Formula	Space group	Case	Method	Remark	Result
Ti7SiN8	Fm-3m	interstitial O	r2SCAN meta-GGA	with the framework broken	binding energy of one added O atom 0.54 eV
TiGa31Sb24As8	P1, #1	-	r2SCAN+rVV10	-	bulk modulus 59 GPa
vysotskite (PdS)	-	(210) surface	r2SCAN+rVV10	-	surface energy 1.2 J/m2
Mn3Ga2O8	C2/m, #12	-	r2SCAN+U+rVV10	-	density 5.24 g/cm³; energy above competing phases 75 meV/atom
Ag4Ta7SbF48	P1, #1	(101) surface	r2SCAN+D4	-	surface energy 0.2 J/m2
PdSnSe2	Pmn2_1, #31	-	RPBE	on (101)	double layer's capacitance in RPBE 13.8 μF/cm²; potential of zero charge in RPBE 0.07 V
CaMg8Cd7O16	P-1, #2	-	r2SCANh	-	calculated band gap with spin-orbit coupling 3.10 eV; density 5.97 g/cm³; energy above competing phases 64 meV/atom
Gd2Al3	R-3m, #166	(0001) surface	r2SCAN meta-GGA	on (0001), O next to Gd, H to Al and Gd	barrier to splitting adsorbed H2O in r2SCAN 0.52 eV; transition-state energy for splitting H2O in r2SCAN -0.323 eV; energy of H2O's fragments side by side in r2SCAN -1.83 eV
Ba16Co15GaO48	P-1, #2	-	r2SCAN+U	-	formation energy -2.0 eV/atom
Cd12Zn3PdTe16	I-42m	-	r2SCAN+rVV10	-	shear modulus 13 GPa; Young's modulus 36 GPa
Y4Ti3SnO14	R-3m, #166	(10-14) surface	r2SCAN meta-GGA	-	surface energy 1.3 J/m2
Sr4Hg3Sb	I4/mmm, #139	(100) surface	r2SCAN meta-GGA	-	work function 2.9 eV